Compound; Symmetry; Method; Formation energy [eV per atom]
Sr2AlIn3; Cm; r2SCAN meta-GGA; -0.52